optB88-vdW//rev-vdW-DF2 predicts that the elementary step *OH → *H + *O on the Si-terminated (111) surface of CoSi₂ (remark: not checked against measurements) has a reaction energy relative to isolated adsorbed species, without coadsorbate interactions of 0.21 eV.